Computed values

- amorphous Ga-Zn-O with Ga:Zn = 1:2, Zn atom (with a share of the trapped electrons; neighbours O at 2.00, 2.01 and 2.04 Å; nearest metal Ga at 2.36 Å; 4.55 Å from the defect) at interstitial H (charge -1; as a hydroxyl; nearest metals Ga at 2.3 Å, Ga at 2.5 Å, Ga at 2.6 Å, Zn at 3.1 Å and Zn at 3.1 Å): r2SCAN (remark: such values missed their lab check; a learned potential made the glass; metals trap two of the electrons, and in HSE06 such forms are almost never as stable as charge +1) QCC C_Q for Zn-67 -24.0 MHz, EFG asymmetry parameter η 0.52
- molybdenum phosphide (P6̄m2), vacancy-mediated migration of Ru, P-substitutional, in a pair with V_P, rich limits at Δμi = 0 or zero vacancy formation energy, whichever is reached first, without other compounds: PBEsol on r2SCAN geometries (remark: the same calculation in r2SCAN missed its lab check; an upper bound; a lower path may be missing; diffusion in real samples may be far faster) Q with thermal equilibrium vacancies (Mo-rich limit) 2.72 eV, Q with thermal equilibrium vacancies (P-rich limit) 4.25 eV
- amorphous phase of In-Ga-Zn-O with 1:1:2 cation stoichiometry, O atom (neighbours Ga at 1.92 Å (which has 4 O), Zn at 1.97 Å (4 O), Zn at 1.99 Å (4 O), Zn at 2.05 Å (4 O); 2.48 Å from the defect) at an O vacancy (charge +2; the missing O was bonded to 1 In and 3 Zn; nearest metals Zn at 2.0 Å, Zn at 2.0 Å, Zn at 2.3 Å, In at 2.4 Å and In at 3.3 Å): r2SCAN ΔSCF (remark: not checked against measurements; a learned potential made the glass; includes a lasting rearrangement of the glass; without the cell's charged background, about 0.2 eV higher per unit of positive charge) O 1s XPS binding energy shift vs. the mean over O atoms in the defect-free film 0.88 eV
- 3C-silicon carbide, Cl interstitial (Clᵢ), N_defect = 1e20 cm^-3, charge state +1, free-carrier scattering omitted: PBEsol (partly with r2SCAN force constants) + T-matrix and Boltzmann transport (remark: the same calculation in r2SCAN missed its lab check on dopants that give free carriers; the defect's scattering is probably a little low; may not be converged in the phonon mesh; from a small supercell, whose images affect the defect strongly) phonon thermal conductivity at 300 K with mean free paths limited to 20 nm by boundary scattering 29.3 W m-1 K-1, phonon thermal conductivity at 300 K with mean free paths limited to 100 nm by boundary scattering 63.4 W m-1 K-1, phonon thermal conductivity at 300 K with mean free paths limited to 1000 nm by boundary scattering 107 W m-1 K-1
- amorphous SiO₂ with 4.1 OH per 100 Å² of surface, reaction Ru(acac)2(CO)2 → Ru(acac)2(CO)* + CO (Ru(acac)2(CO)2 = bis(acetylacetonato)dicarbonylruthenium) at a full inhibitor layer of acetic acid (bound by AcOH + OH* → C2H3O2* + H2O; 3.4 per nm²), surface cell area 1.45 nm²: optB88-vdW//r2SCAN+rVV10 (remark: not checked against measurements; an unconfirmed saddle; one patch of a glass that a learned potential made; the slab has a lower form) apparent activation energy relative to the separated reactants 0.75 eV, transition-state energy difference between the inhibited and uninhibited surfaces (inhibited − uninhibited, each at its best site) 0.29 eV
- gallium arsenide (F4̄3m), calcium on a gallium site at a coherent twin boundary (CTB) on (111), rotational twin, -1 charge state, energy zero at its bulk site on the lower-energy side of the polar interface: PBEsol on rescaled r2SCAN geometries (VASP) (remark: not checked against measurements; uncertain by about 0.005 eV from the potential step across the fault) E_site (hexagonal stacking, 1.2 Å from the fault midplane toward the anion face) -0.070 eV, site energy ΔE in a cubic stacking environment, 2.0 Å from the centre of the planar defect towards the cation-terminated face -0.095 eV
- OH-terminated m-HfO₂(1̄11) (terminal OH: 2.3 nm⁻², bridging OH: 2.3 nm⁻²), Hf atom (in C6H17HfN2; bonded to H and 2 N, and to 2 O of the surface) of the adsorbed product of the step O-Hf(NEtMe)3* → O-HfH(NEtMe)2* + MeN=CHMe (earlier: Hf(NEtMe)4 binds at O-H and loses NEtMe as HNEtMe), areal coverage of 0.76 per square nanometer: HSE06 ΔSCF on r2SCAN+rVV10 geometries (remark: not checked against measurements; the product may have lower forms; less sure for a transition metal in a compound) Hf 4f7/2 binding energy shift relative to Hf bonded to 4 N in gas-phase Hf(NEtMe)4 0.41 eV
- bare W(110) substrate, ordered monolayer of the phosphonic acid C12H27O3P (R-PO(OH)2 → RPO3* + H2, R = dodecyl), 3.54 molecules/nm², 1 per cell: BEEF-vdW on rev-vdW-DF2 geometries (remark: not checked against measurements) monolayer formation energy per molecule from the uncoated substrate and the vapor (negative values favorable) -3.77 eV, bare-substrate work function 5.06 eV
- otherwise H-passivated (110) surface of Si, band of the rock of SiH3 bonded to Si (2 modes per cell) at the reacting site after the step Si2H6(g) → Si2H5* + H* (at two bonded surface atoms (bare Ge and bare Ge)), 1.3 nm² surface cell: PBEsol (remark: not checked against measurements; the product may have lower forms; rough, from few k-points) absolute IR intensity A per cell (E ∥ surface, both directions summed) 48 km/mol
- a rearranged form of bare β-Ga2O3(010), after adsorbing 14.6 H per nm², 1.37 nm² cell: r2SCAN+rVV10 (remark: a rebuilt layer, which a real surface needn't reach; from a provisional projection) pre-modification mean ICOHP of the back bonds to O that survive, at surface Ga that becomes bonded to 1 added H -5.02 eV, mean ICOHP of the intact Ga–O back bonds after modification, for surface Ga bonded to 1 added H -5.19 eV
- adsorbate-free Ru(0001), reaction Ti(NMe2)4 → Ti(NMe2)3* + NMe2* (dissociative adsorption), 1.01 nm² supercell: r2SCAN+rVV10 (remark: not checked against measurements) adsorption energy before reaction (negative if bound) -3.74 eV, reaction energy relative to the separated reactants -3.13 eV, E_rxn at the most stable site found (product vs. separated reactants) -4.08 eV
- glassy InGaZnO₄, O atom (bonded to 2 In, 1 Ga and 1 Zn; 3.35 Å from the defect) at an O vacancy holding one H (charge +1; as H on metal; the missing O was bonded to 3 In and 1 Ga; nearest metals In at 2.2 Å, Ga at 2.3 Å, In at 2.3 Å, In at 2.7 Å and Ga at 3.6 Å): LAK on r2SCAN geometries (remark: such values missed their lab check; a learned potential made the glass) ¹⁷O quadrupole coupling constant (C_Q) -2.06 MHz
- bond cleavage in Si₃H₈* yielding SiH₃SiHSiH₃* and H* on the Ni/Si-terminated (111) facet of NiSi decorated with Si adatoms at 2.6 nm⁻², supercell area of 1.16 nm²: rev-vdW-DF2 breaking Si-H bond distance at the TS 1.67 Å, magnitude of the imaginary frequency at the transition state in the rigid-slab approximation 77 1/cm, net Bader charge of the adsorbate at the transition state -0.05 e, ΔE_ZPE‡ for the forward reaction -0.03 eV
- gaseous SiCl3(Me-amd)⁻, doublet, anion of: trichloro(N,N'-dimethylacetamidinato)silane: ωB97X-D3(BJ) vibrational zero-point energy 3.709 eV
- β-Si3N4(0001) with 6.0 NH2 and 6.0 NH per nm², band of the symmetric C-H stretch of CH3 bonded to Si (2 modes per cell) at the reacting site after the step N-H* + SiMe3(NMe2) → N-SiMe2(NMe2)* + CH4, 1.5 nm² cell: rev-vdW-DF2 (remark: the product may have lower forms) avg. bond length (stretching bonds) 1.104 Å
- post-reaction complex of the ligand exchange WOF₄ + AlH(CH₃)₂ → WH(O)F₃ + Al(CH₃)₂F in the gas phase, multiplicity = 1: ωB97M-V//ωB97X-D3(BJ) (ωB97X-V for some structures) (remark: not checked against measurements) enthalpy change from the free reactants at 298 K -182.3 kJ mol⁻¹
- the product complex of the gas-phase ligand exchange Al(CH3CH(CH3)O)(CH3)2 + Zn(C2H5)2 → Al(C2H5)(CH3)2 + Zn(CH3CH(CH3)O)(C2H5), singlet: ωB97X-D3(BJ) entropy change from the isolated reactants at 298 K and 1 bar -210.8 J/(mol K), carbon–zinc interatomic distance for the additional bond joining the reactants 2.17 Å, Mayer bond order of the additional C–Zn bond between the two reactants 0.54, net charge of the first reactant fragment from Hirshfeld population analysis -0.05 e
- defect complex V_In + 2 H near the heterointerface of an amorphous HfO₂ film on amorphous In₃GaZn₂O₈, 3.2 Å deep in a-In₃GaZn₂O₈, measured from interface 1: HSE06 (remark: one site in one model; includes a wider rearrangement of the stack; the passivant doesn't stay bonded at the defect; not checked against measurements) −ΔE for the capture of 2 free H atoms, with q = +1 before and after capture 8.51 eV
- gas-phase dissociative ionization e⁻ + Hf(vinyl)(OMe)3 → Hf(OMe)3 + C2H3⁺ + 2 e⁻: B2GP-PLYP-D3(BJ)//ωB97X-D3(BJ) (remark: not checked against measurements) thermochemical onset at 0 K 12.35 eV
- antiparallel bilayer of HfSe2 on ZrSe2 midway between AbC AcB and AbC BaC stacking, sites labeled bottom to top, uppercase for anions and lowercase for cations, strained to the same lattice parameter: optB86b-vdW (remark: not checked against measurements) electrostatic potential jump from the vacuum below to the vacuum above 39.5 mV
- amorphous phase of In-Ga-Zn-O with 2:1:1 cation stoichiometry, O atom (bonded to 2 In, 1 Ga and 1 Zn at 1.82 to 2.45 Å), defect-free, melt-quenched sample 5: r2SCAN (remark: such values missed their lab check; a learned potential made the glass; the sign means little, as η is near 1) ¹⁷O quadrupole coupling constant (C_Q) 2.87 MHz, EFG asymmetry parameter η 0.95
- Y2Ir3Si5 (Ibam), r2SCAN structure, axes c < a < b: LAK + Boltzmann transport with a constant mean free path (remark: not checked against measurements) [ρ(B) − ρ(0)]/ρ(0) (orbital, B ⊥ J, mean of three axes, Bλ = 100 T nm) 4.3 %, [ρ(B) − ρ(0)]/ρ(0) (orbital, B ⊥ J, mean of three axes, Bλ = 1000 T nm) 87 %, three-axis-averaged longitudinal orbital magnetoresistance at Bλ = 100 T·nm 2.1 %, three-axis-averaged longitudinal orbital magnetoresistance at Bλ = 1000 T·nm 28 %
- titanium nitride (Fm3̄m), substitutional Pt on the N site (Pt(N)): PBEsol on r2SCAN geometries (remark: not checked against measurements) Pt impurity formation energy, referenced to bulk Pt and N₂ 7.10 eV
- clean (110)-oriented NiAl surface, surface Al atom (bonded to 6 Ni and 4 Al, and to Br of the adsorbate; 0.1 Å above the adsorbate-free surface's top heavy atom; one of 2 alike) beside reacted SiBr4 (split into Br3Si (on Al and Ni) and Br (on Al and Ni)), areal coverage of 1.08 per square nanometer: RPBE ΔSCF on r2SCAN+rVV10 geometries (remark: its lab check passed, but had no case like this; its calibration, in a metal, may not carry over; other products may be lower) binding energy Eb of the aluminum 2p3/2 level with respect to the Fermi energy after calibration to one experimental line 72.80 eV
- Zr-doped wurtzite AlN with Zr on 6.25% of cation sites and charge-compensating vacancies on 2.08% of cation sites, unstressed, disorder represented by a single Al₄₄Zr₃N₄₈ quasirandom cell: LDA longitudinal wave velocity along the c axis at constant electric displacement 9.98 km s⁻¹
- the gas-phase insertion SiCl(CH3)3 + SiH2 → CH3SiH2SiCl(CH3)CH3: ωB97M-V//ωB97X-D3(BJ) Eckart tunneling coefficient of the highest-lying transition state at 100 °C 1.1, Eckart tunneling coefficient of the highest-lying transition state at 200 °C 1, Eckart tunneling coefficient of the highest-lying transition state at 300 °C 1, Eckart tunneling coefficient of the highest-lying transition state at 400 °C 1
- gaseous V(OiPr)3, name: triisopropoxovanadium: binary-encounter-Bethe (BEB) theory on Hartree-Fock orbitals with an ωB97M-V threshold (remark: not checked against measurements; Hartree-Fock's electronic state may differ from DFT's) peak electron-impact total ionization cross section (TICS) 30.7 Å², position of the maximum in the electron ionisation cross-section 83 eV
- reactant complex of the gas-phase reaction MoH2Cp2 + SiCl(OSiH3)3 → MoH2CpCl + Si(OSiH3)3(cyclo[CHCHCHCHCH]), singlet; second reactant: a molecular model of a chloride; surface modeled: silica: ωB97X-D3(BJ) molybdenum–carbon distance for the bond that the reaction cleaves 2.22 Å, Mayer bond order for the molybdenum–carbon bond that undergoes cleavage in the reaction 2.48, silicon–chlorine distance for the bond that the reaction cleaves 2.06 Å, Mayer bond order for the silicon–chlorine bond that undergoes cleavage in the reaction 1.09, distance between the Mo and Cl atoms that become bonded in the reaction 4.72 Å, molybdenum-chlorine bond order from Mayer analysis for the bond that the reaction forms 0.00
- bare (1̄11)-oriented monoclinic ZrO₂ surface, ordered monolayer of the phosphonic acid C11H25O3P (R-PO(OH)2 → RPO3H* + H*, R = undecyl, H* on a surface anion), 2.25 molecules/nm², 1 per cell: BEEF-vdW on rev-vdW-DF2 geometries (remark: this kind of calculation missed its lab check; such changes were mostly too negative; protons moved, so the layer isn't quite the equation's product) change in work function after coating, taken as the vacuum-level step with band bending neglected -0.97 eV
- SiClF₂* → SiClF* + F* on Ru/Si-terminated RuSi(110) with the CsCl structure: optB88-vdW//rev-vdW-DF2 (remark: not checked against measurements) energy of reaction with all species adsorbed separately 0.69 eV
- elementary step HCOOH* → CHOH* + O* on O-covered Mo(110) with 10.7 preadsorbed O atoms per nm², supercell area of 1.12 nm²: r2SCAN+rVV10//rev-vdW-DF2 (remark: the same calculation in rev-vdW-DF2 missed its lab check on clean surfaces' barriers; the layer has a lower arrangement that the search missed; the barrier may be far too high, as the path may not begin at the reactant's lowest pose; counts from the reactant's rearranged layer; the top may be too high, as its layer is in a higher form than the reactant's) reverse activation energy relative to the separately adsorbed products 2.36 eV, transition-state destabilization relative to the clean surface, both energies referenced to the gas (positive = less stable) 1.41 eV
- aqueous [Pt(C3H4N2)(H2O)3]²⁺, square planar, singlet, ligand bound by 1 ring N, protonated at ring N; ligand, in any protonation state: pyrazole: ωB97M-V/SMD//B3LYP-D4 with 12 explicit outer waters total outer-water charge (IAO) 0.61 e